First-principles data

| compound | case | method | remark | result |
|---|---|---|---|---|
| gaseous ZnMe2(SMe2) | name: (dimethyl sulfide)dimethylzinc | ωB97M-V without VV10//ωB97X-D3(BJ) | - | permanent dipole moment (PDM) 3.11 D |
| isolated Fe⁰–Re⁰ atom pair | lowest state identified, negative values mean the rhenium end is negative | scalar-relativistic r2SCAN | - | dipole moment at a separation of 1.3 Å 0.20 D; dipole moment at a separation of 1.4 Å 0.38 D; dipole moment at a separation of 1.5 Å 0.52 D; dipole moment at a separation of 1.6 Å 0.56 D; dipole moment at a separation of 1.8 Å 0.21 D; dipole moment at a separation of 2 Å -0.18 D |
| gaseous CH3CH(CH3)NCHCH3 | - | PBE0-D3(BJ) | - | static dipole moment 1.44 D; HOMO energy -7.17 eV; computed HOMO-LUMO gap 7.05 eV; zero-point vibrational energy 401.3 kJ/mol; molar entropy in the standard state at 298 K 352 J/(mol K) |
| an isolated pair of neutral Ge and Mo atoms | lowest electronic state found, positive if the Mo end is positive | scalar-relativistic r2SCAN | - | dipole moment at a separation of 0.3 Å -1.80 D; dipole moment at a separation of 0.35 Å -1.25 D; dipole moment at a separation of 0.4 Å 1.58 D; dipole moment at a separation of 0.45 Å -0.45 D; dipole moment at a separation of 0.5 Å 5.13 D; dipole moment at a separation of 0.6 Å 3.79 D |
| gaseous Sn(NHMe)(NEtMe) | name: (ethylmethylamido)(methylamido)tin | ωB97M-V without VV10//ωB97X-D3(BJ) | - | permanent dipole moment (PDM) 0.55 D |
| gaseous RhO | name: rhodium monoxide | ωB97M-V without VV10//ωB97X-D3(BJ) | - | permanent dipole moment (PDM) 4.22 D |
| an isolated pair of neutral Y and Sb atoms | lowest electronic state found, positive if the Sb end is positive | scalar-relativistic r2SCAN | - | dipole moment at a separation of 2.2 Å -5.27 D; dipole moment at a separation of 2.4 Å -6.34 D |
| gaseous Co(CH2CHCH2)(SiH2Cl)Cl(CO)2 | - | ωB97X-D3(BJ) | a species has a lower, rearranged form | electric dipole magnitude 4.64 D |
| gaseous Ta(NtBu)(OtBu)3 | - | PBE0-D3(BJ) | - | dipole moment of the molecule, μ 0.81 D; HOMO level -6.70 eV; computed HOMO–LUMO gap 6.42 eV; ZPVE 1322.9 kJ/mol; molar entropy under standard conditions of pressure, 298 K 759 J/(mol K); harmonic wavenumber of the strongest infrared band 1029 1/cm |
| gaseous Al(CH3CH(CH3)O)(SiCl2CH3)(CH3) | - | ωB97X-D3(BJ) | - | electric dipole magnitude 2.17 D |
| gaseous ZnMe(vinyl) | - | PBE0-D3(BJ) | - | dipole moment of the molecule, μ 0.16 D; HOMO level -7.31 eV; computed HOMO–LUMO gap 6.72 eV; ZPVE 201.4 kJ/mol; molar entropy under standard conditions of pressure, 298 K 334 J/(mol K); harmonic wavenumber of the strongest infrared band 683 1/cm |
| gaseous CrO2F2 | from the crystal with space group P21/c, 4 formula units per primitive cell | rev-vdW-DF2 | the crystal's bond lengths may be wrong, to judge by measurements | magnitude of the molecular dipole 0.20 D; lowest ω_harm 217 1/cm |
| gaseous WI3 | - | PBE0-D3(BJ) | - | dipole moment of the molecule, μ 0.00 D; HOMO level -6.36 eV; computed HOMO–LUMO gap 2.97 eV; ZPVE 4.7 kJ/mol; molar entropy under standard conditions of pressure, 298 K 397 J/(mol K); harmonic wavenumber of the strongest infrared band 237 1/cm |
| isolated Sn⁰–Xe⁰ atom pair | lowest state identified, negative values mean the xenon end is negative | scalar-relativistic r2SCAN | - | dipole moment at a separation of 0.8 Å -0.87 D; dipole moment at a separation of 0.9 Å 0.42 D; dipole moment at a separation of 1 Å 1.90 D; dipole moment at a separation of 1.1 Å 2.83 D; dipole moment at a separation of 1.2 Å 3.41 D; dipole moment at a separation of 1.3 Å 3.81 D |
| gaseous BBr3 | - | ωB97X-D3(BJ) | - | electric dipole magnitude 0.00 D |
| isolated Mo⁰–Lu⁰ atom pair | lowest state identified, negative values mean the lutetium end is negative | scalar-relativistic r2SCAN | - | dipole moment at a separation of 0.35 Å 2.04 D; dipole moment at a separation of 0.4 Å 0.52 D; dipole moment at a separation of 0.45 Å -1.55 D; dipole moment at a separation of 0.5 Å -0.23 D; dipole moment at a separation of 0.6 Å 0.37 D; dipole moment at a separation of 0.7 Å 0.34 D |